First-principles data

Formula & Symmetry & Case & Functional & Result \\
\hline
ordered HfGa₀.₇₅Al₀.₂₅ & Pmmm & - & MACE-MPA-0 (machine-learned potential) & volume 18.4 Å³ per atom \\
Mg₂CdGe₃O₆ & Cm & P = 3 GPa & DFT-PBE & calculated band gap 1.40 eV \\